DFT results

We ran TASK on an O vacancy with 2 La in place of 2 Hf beside it near the interface of amorphous HfO2 on amorphous In2O3 (1.0 Å into the amorphous HfO2 from interface 1) (remark: one site in one model; the same calculation in HSE06 missed its lab check) and found that its transition level above valence band of amorphous In2O3 (+2/0) is 0.60 eV.